Compound & Symmetry & Case & Theory & Remark & Formation enthalpy [eV per atom] & experiment \\
\hline
yttrium orthoaluminate (YAlO$_{3}$) & R$\bar{3}$c & - & PBE & - & -3.3 & YAlO3 (perovskite, Pnma): formation enthalpy -1813.4 kJ/mol (298 K) \\
PdPt$_{3}$SiGe$_{3}$ & Pm & - & PBE & - & -0.5 & - \\
Ge$_{2}$SbAlTe$_{5}$ & P3m1 & - & optB88-vdW & doubtful: it includes the strain energy of another functional's geometry & -0.2 & - \\
Nb$_{2}$WMoSe$_{8}$ (niobium tungsten molybdenum selenide) & Imm2 & - & rev-vdW-DF2 & - & -0.7 & - \\
MoTaTe4 & P-3m1 & - & rev-vdW-DF2 & - & -0.3 & - \\
Pd-Zn compound PdZn & R$\bar{3}$m & - & MACE-MPA-0 (machine-learned potential) & - & -0.5 & - \\
NbW$_{2}$MoTe$_{8}$ (niobium tungsten molybdenum telluride) & P$\bar{6}$m2 & - & r2SCAN & doubtful: it includes the strain energy of another functional's geometry & -0.2 & - \\
Zn5HgS6 & P3m1 & - & PET-OMat-S (machine-learned potential) & - & -0.7 & - \\
K$_{2}$Ge$_{2}$Br$_{3}$I$_{3}$ & Cm & - & PET-OMat-S (machine-learned potential) & - & -1.0 & - \\
Re-Co-Pt compound Re$_{3}$Co$_{3}$Pt$_{2}$ & P$\bar{6}$m2 & - & PBEsol & - & 0.0 & - \\
ordered CuTe$_{0.5}$Se$_{0.5}$ & P3m1 & - & r2SCAN & doubtful: it includes the strain energy of another functional's geometry & -0.1 & - \\
4H-silicon carbide & P6$_{3}$mc & initially P63mc, polymorph 2 & r2SCAN+D4 & doubtful: it includes the strain energy of another functional's geometry & -0.4 & formation enthalpy -66.6 kJ/mol (4H) \\
ordered MgSe$_{0.25}$Te$_{0.75}$ & P$\bar{4}$m2 & - & r2SCAN & - & -1.1 & - \\
Ge2Au2Te5 & P-3m1 & - & r2SCAN+rVV10 & - & 0.0 & - \\
Hf$_{2}$Al$_{3}$C$_{4}$ (hafnium aluminum carbide) & P6$_{3}$/mmc & - & SevenNet-l3i5 (machine-learned potential) & - & -0.6 & - \\
ordered WSe$_{0.25}$Te$_{1.75}$ & Pm & - & r2SCAN+rVV10 & doubtful: it includes the strain energy of another functional's geometry & -0.1 & - \\
Pb$_{2}$AsNbO$_{6}$ & Pmm2 & - & PBE & - & -1.6 & - \\
GaInAsBi & P3m1 & - & SCAN & doubtful: it includes the strain energy of another functional's geometry & -0.1 & - \\
ScTaCd$_{2}$As$_{2}$ (scandium tantalum cadmium arsenide) & F222 & - & LDA & - & -0.1 & - \\
BaAl$_{2}$SnO$_{6}$ (barium aluminum tin oxide) & R32 & - & SevenNet-l3i5+D3(BJ) (machine-learned potential) & - & -2.4 & - \\
Al4GaB7N12 & P3m1 & - & revPBE & doubtful: it includes the strain energy of another functional's geometry & -0.6 & - \\
ordered NbAs$_{0.25}$P$_{0.75}$ & Cm & - & PBE & doubtful: it includes the strain energy of another functional's geometry & -0.9 & - \\
Hg4SSe3 & Cm & - & PBE+D3 & doubtful: it includes the strain energy of another functional's geometry & -0.2 & - \\
Hf$_{3}$V$_{3}$C$_{4}$ (hafnium vanadium carbide) & P3m1 & - & PBE & doubtful: it includes the strain energy of another functional's geometry & -0.5 & - \\
ordered Sn$_{0.5}$Ge$_{0.5}$ & I$\bar{4}$m2 & - & PBE & - & 0.2 & - \\
RuAl5 & Amm2 & - & MACE-MPA-0 (machine-learned potential) & - & -0.2 & - \\
CaTiO$_{2}$Te & P4/mmm & - & PBE & - & -1.9 & - \\
spinel LiV$_{2}$O$_{4}$ & - & relaxed from Fd-3m & PBEsol & doubtful: it includes the strain energy of another functional's geometry & -2.3 & - \\
Cu$_{2}$CoSnTe$_{4}$ (copper cobalt tin telluride) & C2 & - & PBE & - & -0.1 & - \\
V$_{2}$Pt$_{3}$SSe$_{9}$ & P3m1 & - & PBE+D3(BJ) & - & -0.5 & - \\
Ge$_{2}$SnS$_{2}$Se & Imm2 & - & LDA & - & -0.3 & - \\
La-Ag-Pb-Ga compound La$_{2}$Ag$_{4}$PbGa & R$\bar{3}$m & - & r2SCAN+rVV10 & doubtful: it includes the strain energy of another functional's geometry & -0.3 & - \\